hexagonal AuNb₄C₂Se in P6̄m2 / r²SCAN / stiffness matrix element C11: 291 GPa / stiffness matrix element C12: 69.1 GPa / stiffness matrix element C13: 173 GPa / stiffness matrix element C33: 303 GPa / stiffness matrix element C44: 92.3 GPa
LaRh2Si2 in P4/nmm / r²SCAN / stiffness matrix element C11: 221 GPa / stiffness matrix element C12: 119 GPa / stiffness matrix element C13: 117 GPa / stiffness matrix element C33: 210 GPa / stiffness matrix element C44: 69.0 GPa / stiffness matrix element C66: 50.3 GPa
orthorhombic La₂PdPt intermetallic in Amm2 / r²SCAN / stiffness matrix element C44: 15.9 GPa / stiffness matrix element C55: 31.7 GPa / stiffness matrix element C66: 24.9 GPa
monoclinic V₂Pd₈Au intermetallic in C2/m / r²SCAN / stiffness matrix element C44: 91.2 GPa / stiffness matrix element C55: 50.3 GPa / stiffness matrix element C66: 89.6 GPa / stiffness matrix element C15: -16.0 GPa / stiffness matrix element C25: -2.5 GPa / stiffness matrix element C35: 17.2 GPa